Computed values

compound & space group & system & functional & remark & result \\
\hline
non-crystalline In–Ga–Zn oxide with [In]:[Ga]:[Zn] = 2:3:1 & - & O atom (bonded to 1 In, 1 Ga and 1 Zn; 3.79 Å from the defect) at an O vacancy holding one H (charge -1; as H on metal; the missing O was bonded to 2 In, 1 Ga and 1 Zn; nearest metals In at 1.5 Å, In at 1.8 Å, In at 2.6 Å, In at 2.8 Å and Ga at 3.4 Å) & LAK on r²SCAN geometries & such values missed their lab check; a learned potential made the glass; metals trap two of the electrons, and in HSE06 such forms are almost never as stable as charge +1 & quadrupole coupling C_Q of ¹⁷O -4.40 MHz \\
H-passivated Si(001)-(2×1) with one P atom immediately below the reaction site & - & reaction GeH4(g) + H* → GeH3* + H2(g) (exchange with a surface group; the molecule's Ge atom gives one of its own H atoms to the leaving group, and takes the surface's) at a surface Si atom, slab model with a 2.36 nm² lateral cell & r²SCAN+rVV10 & the saddle covers only part of the step & zero-point correction to the activation barrier (from the adsorbed state) -0.13 eV; zero-point correction to the transition-state energy (relative to the separated reactants) -0.09 eV \\
Si nitride Si-N bond cleavage by H$_2$F$_3$⁻ (Si(NH$_2$)$_2$(OH)-NHSiH$_3$ cluster, aqueous phase) & - & 3 additional explicit waters, etchant concentration 1 mol/L, associative mechanism, alternative to the lowest-energy path located & r²SCAN-D4/SMD//B3LYP-D4 & this method missed its lab check; ωB97M-V's Si-N barriers are far below those from measured etch rates & Gibbs energy barrier at 25 °C (largest rise from the reactants or any minimum reached first) 42.4 kJ/mol \\
clean alpha-Al$_2$O$_3$ (0001) & - & band of the C-H stretch of CH3 bonded to N (the 2nd highest in wavenumber of 3 such; 2 modes per cell) at the reacting site after the step SiMe3(NMe2) → SiMe3* + NMe2*, computational cell 1.4 nm² in area & PBEsol & such values missed their lab check in r2SCAN+rVV10; the product may have lower forms & harmonic wavenumber (intensity-weighted mean) 2853 cm-1 \\
aqueous oxidation of the Si-Si bond of SiH2(OH)-SiH2BH3⁻ (a cluster model of boron-doped silicon) by H2O2 & - & 3 extra explicit H2O, [etchant] = 1 M, multistep oxidation, not the lowest path found & r²SCAN-D4/SMD//B3LYP-D4 & this method missed its lab check & Gibbs energy barrier at 25 °C (largest rise from the reactants or any minimum reached first) 85.0 kJ/mol \\
diamond cubic silicon & Fd-3m & In$_{\mathrm{Si}}$–Ge$_{\mathrm{Si}}$ pair, charge -1, atom: Ge with 3 Si at 2.37 Å and 1 In at 2.55 Å, part of the defect & r²SCAN ΔSCF & such values missed their lab check; one k-point can split like atoms by about 0.3 eV & core-level Ge 2p binding-energy shift (relative to Ge on Si's site at charge 0) -0.75 eV; initial-state part of the Ge 2p shift (relative to Ge on Si's site at charge 0) -0.69 eV; final-state (screening) part of the Ge 2p shift (relative to Ge on Si's site at charge 0) -0.06 eV \\
amorphous InGaZnO$_4$ & - & Zn atom (bonded to 5 O; 3.00 Å from the defect) at an O vacancy holding one H (charge -1; as H on metal; the missing O was bonded to 1 In and 3 Zn; nearest metals In at 1.4 Å, Zn at 2.2 Å, Zn at 2.4 Å, Zn at 3.0 Å and In at 3.2 Å) & r2SCAN & such values missed their lab check; a learned potential made the glass; metals trap two of the electrons, and in HSE06 such forms are almost never as stable as charge +1; includes a lasting rearrangement of the glass & quadrupole coupling C_Q of ⁶⁷Zn 35.7 MHz; field-gradient asymmetry η 0.34 \\
clean NiSi(010) (Pnma setting, b the shortest axis) & - & surface Ni atom (bonded to 4 Si, and to Mg of the adsorbate; level with the adsorbate-free surface's top heavy atom) beside intact adsorbed MgCp2, areal coverage of 0.89 per square nanometer & RPBE ΔSCF on r²SCAN+rVV10 geometries & its lab check passed, but had no case like this; the thin slab distorts; the surface is metastable, as it has a lower form; partly dissociated, with a bond stretched by over 18%; its calibration, in a metal, may not carry over; at best metastable, as a reacted form is lower & core-level Ni 2p3/2 binding energy (from the Fermi level, calibrated to one measured line) 853.01 eV \\
initially clean, siloxane-terminated α-quartz SiO$_2$(0001) surface after adsorption of 3.5 HF molecules per nm² & - & periodic surface cell, 1.44 nm² in area & r²SCAN+rVV10 & a rebuilt layer, which a real surface needn't reach & mean Bader charge before the modification (lifted surface O bonded to 1 H of the added atoms) -1.67 e; mean Bader charge after the modification (lifted surface O bonded to 1 H of the added atoms) -1.43 e; mean length of the intact back bonds to Si before the modification (lifted surface O bonded to 1 H of the added atoms) 1.608 Å; mean length of the intact back bonds to Si after the modification (lifted surface O bonded to 1 H of the added atoms) 1.609 Å \\
hydrogenated amorphous silicon carbide (SiC:H) with 42% H (modelled as Si40C44H60) & - & one triplet O2 molecule, at one cell's lowest site, centred 2.07 Å from the nearest atom of the undisturbed glass, closest contact O to H 1.97 Å, at rest & r²SCAN+rVV10 & the glass is a bond-switching model; the search can miss sites where the gas takes an electron or reacts & harmonic wavenumber of the guest with the glass held still (highest mode) 1550 cm-1; harmonic wavenumber of the guest with the glass held still (2nd highest mode) 230 cm-1; harmonic wavenumber of the guest with the glass held still (3rd highest mode) 160 cm-1; harmonic wavenumber of the guest with the glass held still (4th highest mode) 140 cm-1; harmonic wavenumber of the guest with the glass held still (5th highest mode) 80 cm-1; harmonic wavenumber of the guest with the glass held still (6th highest mode) 80 cm-1 \\
the reaction Ru(chd)(CO)3(g) + 6 Al(CH3)3(g) → RuAl6(s) + chd(g) + 3 CO(g) + 18 CH3(g) & - & chd: 1,3-cyclohexadiene & rev-vdW-DF2 & this method missed its lab check, putting depositions too far uphill & electronic reaction energy 32.80 eV; reaction free energy with each gas at 1 bar (200 °C) 21.57 eV; reaction free energy with each gas at 1 bar (300 °C) 19.58 eV; reaction free energy with each gas at 1 bar (400 °C) 17.62 eV \\
MgO (magnesium oxide) & Fm-3m & interstitial carbon diffusion, path: the lowest for long-range travel, charge 0 & r2SCAN & the supercell may bias an open shell's anisotropy; not checked against measurements & slope of the migration barrier with tensile biaxial strain in the (001) plane (minimum over orientations) -175 meV/%; slope of the migration barrier with tensile biaxial strain in the (001) plane (maximum over orientations) 69 meV/%; slope of the migration barrier with tensile strain under uniaxial stress along [110] (minimum over orientations) -130 meV/%; slope of the migration barrier with tensile strain under uniaxial stress along [110] (maximum over orientations) 33 meV/% \\
polar orthorhombic (Pca21) Hf$_{0.5}$Zr$_{0.5}$O$_2$ with Y on 12.5% of the cation sites and Nb on 12.5% of the cation sites & - & zero stress, one Hf$_{12}$Zr$_{12}$Y$_4$Nb$_4$O$_{64}$ special quasirandom structure (SQS) & HSE06 & not checked against measurements & lattice constant a 5.279 Å; lattice constant b 5.062 Å; lattice constant c 5.094 Å \\
one Ni atom on a perfect, vacancy-free 1H-MoS$_2$ ML sheet (freestanding) & - & - & r²SCAN+rVV10 & this method missed its lab check & binding energy (at its deepest site, against the free atom, positive if bound) 3.27 eV; energy relative to the free atom (at the transition state for passing through) 0.28 eV; energy relative to bulk Ni (at its deepest site) 1.57 eV; energy relative to bulk Ni (at the transition state for passing through) 5.12 eV \\
one K atom on free-standing monolayer 1H-MoS2 with a vacancy of one Mo and three of its S neighbours (cut from the upper face) & - & - & r²SCAN+rVV10 & not checked against measurements & barrier to pass through the sheet from where it lands (from above) 3.50 eV; barrier to pass through the sheet from where it lands (from below) 3.51 eV \\
Ag at the hcp Ru Σ7 (21-30)[0001] symmetric tilt GB & - & X_Ru substitutional at the GB, distance to GB plane 1.1 Å, one X atom per 0.61 nm² & r2SCAN & this method missed its lab check & segregation energy from a substitutional site in bulk Ru (negative if bound) -0.69 eV \\
adsorbed TiBr on Al-terminated Al$_3$Ti(110) & - & - & rev-vdW-DF2 & the program warned about an electronic state & net Bader charge on the adsorbate 0.41 e; work function change on adsorption (one adsorbate per 1.4 nm²) 0.46 eV; highest harmonic wavenumber of the adsorbate 353 cm-1 \\
gas-phase reaction Y(NEtMe)3 → YH(NEtMe)2 + MeN=CHMe & - & - & ωB97M(2)//PBE0-D3(BJ) & not checked against measurements; the saddle lies below the separated products & activation enthalpy at 298 K (one step) 86.8 kJ/mol \\
the reaction CHCHCHCHCH* → CHCHCH* + C2H2* on Al/Rh-terminated RhAl(110) & - & - & rev-vdW-DF2 & this method missed its lab check & activation barrier from the adsorbed reactant 0.97 eV \\
the reaction RhF6* + Al* → RhF5* + AlF* on Rh(111) & - & - & rev-vdW-DF2 & the barrier may be too low, as DFT didn't follow the whole path & Rh-F distance in the transition state (breaking bond) 1.91 Å; F-Al distance in the transition state (forming bond) 3.45 Å; magnitude of the transition state's imaginary frequency (rigid slab) 48 cm-1; net Bader charge on the adsorbate in the transition state -0.28 e; zero-point correction to the forward barrier -0.03 eV \\
gaseous AlMe(OtBu) & - & name: (tert-butoxo)(methyl)aluminium & binary-encounter-Bethe (BEB) theory on Hartree-Fock orbitals with an ωB97M-V threshold & not checked against measurements & total electron-impact ionization cross section at 8 eV 0.245 Å²; total electron-impact ionization cross section at 10 eV 0.684 Å²; total electron-impact ionization cross section at 12 eV 1.12 Å²; total electron-impact ionization cross section at 15 eV 2.54 Å²; total electron-impact ionization cross section at 20 eV 6.51 Å²; total electron-impact ionization cross section at 30 eV 12.3 Å² \\
In3AlAs4 & P-43m & Ta on Al's site, an ordered alloy & HSE06 & - & highest stable charge 2 e; lowest stable charge 0.00 e \\
Au adatom on a free-standing 1H-MoS$_2$ monolayer with a single top-side S vacancy, biaxially stretched by 4% & - & - & rev-vdW-DF2 on r²SCAN+rVV10 geometries & not checked against measurements; from below, a trap on the path costs more to leave & barrier to pass through the sheet from where it lands (from above) 4.35 eV; barrier to pass through the sheet from where it lands (from below) 2.23 eV \\
wurtzite AlN with Ca on 8.33% of the cation sites and Si on 8.33% of the cation sites & - & (0001) film at +3% biaxial strain, one quasi-random Al40Ca4Si4N48 cell, uniform polarization reversal through the layered hexagonal structure & r2SCAN & not checked against measurements & switching barrier 262.5 meV per formula unit; energy of the reversed state relative to the start, with the dopants left in place 3.0 meV per formula unit; spontaneous polarization (half the charge switched along c) 118.8 μC/cm² \\
a-TiO$_2$ (4.1 OH/nm²) & - & reaction O-H* + Ru(tmm)(CO)3 → O-Ru(CO)3(tmm·H)* (Ru(tmm)(CO)3 = tricarbonyl(trimethylenemethane)ruthenium) at a full inhibitor layer of butanethiol (bound by BuSH + OH* → C4H9S* + H2O; 2.7 per nm²), 1.46 nm² of surface per supercell & r²SCAN+rVV10 & a surface atom is drawn up, over an unknown barrier; an unconfirmed saddle; one patch of a glass that a learned potential made & Bader charge of the reacting O atom at the transition state -1.20 e; Bader charge of the reacting H atom at the transition state 0.59 e; Bader charge of the reacting Ru atom at the transition state 0.95 e; Bader charge of the reacting C atom at the transition state -0.16 e \\
monoclinic (P21/c) ZrO2 with N on 3.12% of the anion sites and H on 3.12% of the anion sites & - & no applied stress or strain, modeled with a Zr$_{32}$O$_{60}$N$_2$H$_2$ cell & PBEsol & not checked against measurements & mean optical permittivity 5.44 \\
non-crystalline In–Ga–Zn oxide with [In]:[Ga]:[Zn] = 1:1:4 & - & O atom (bonded to 1 In, 1 Ga and 2 Zn; 3.19 Å from the defect) at interstitial H (charge -1; as H on metal; nearest metals Zn at 1.7 Å, Zn at 1.7 Å, In at 2.8 Å, Ga at 3.0 Å and Zn at 3.4 Å) & r2SCAN & not checked against measurements; a learned potential made the glass; usually not the lowest form at this charge; without the cell's charged background, about 0.2 eV higher per unit of positive charge; with the core hole its sign may differ & initial-state O 1s binding-energy shift (relative to its element's mean in the defect-free film) 0.71 eV; initial-state O 1s binding-energy shift (relative to the same atom without the defect) -0.03 eV \\
bare (110) face of molybdenum & - & tris(dimethylamino)(methyl)silane adsorbed, 1.12 nm² of surface per supercell & RPBE//r²SCAN+rVV10 & not checked against measurements & molecular adsorption energy (negative if bound) 1.27 eV \\
a bilayer of α-In2Se3 (fourfold side up) on α-In2Se3 (fourfold side down) in AbBcA BaCcB stacking & - & under a vertical pressure of 0.5 GPa, sites lettered from the bottom, anions in capitals & HSE06 on r²SCAN+rVV10 geometries & not checked against measurements; a layer's own planes slip at some shifts, so it may keep its form only by symmetry & theoretical band gap 1.36 eV \\
pyrite-type nickel diarsenide & Pa-3 & r2SCAN-optimized geometry & r2SCAN & - & ballistic conductance per area (across the (001) plane) 0.209 ×10¹⁵ S/m²; ballistic conductance per area (across the (110) plane) 0.207 ×10¹⁵ S/m²; ballistic conductance per area (across the (111) plane) 0.206 ×10¹⁵ S/m² \\
amorphous In-Ga-Zn oxide (In:Ga:Zn = 3:1:2) & - & O atom (bonded to 1 In, 1 Ga and 2 Zn; 3.42 Å from the defect) at an O vacancy (charge +2; the missing O was bonded to 1 In, 1 Ga and 2 Zn; nearest metals Zn at 2.3 Å, In at 2.7 Å, Zn at 2.7 Å, Ga at 2.9 Å and Ga at 3.3 Å) & LAK on r²SCAN geometries & such values missed their lab check; a learned potential made the glass & quadrupole coupling C_Q of ¹⁷O -2.56 MHz \\
Ni2Al3 & P-3m1 & interstitial C, under 1 bar each of CH4 and H2, if no compound forms & RPBE on rescaled r²SCAN geometries & not checked against measurements & log10 of the solubility in C atoms per host atom (100 °C) -45.3; log10 of the solubility in C atoms per host atom (400 °C) -22.8; log10 of the solubility in C atoms per host atom (800 °C) -12.1 \\